{"compound": "SnRuLa", "space_group": "C2/m", "system": "neutral V_Ru, 36-atom cell, from the pure elements", "method": "HSE", "remark": "doubtful: it includes the strain energy of another functional's geometry", "defect formation energy [eV]": 0.47}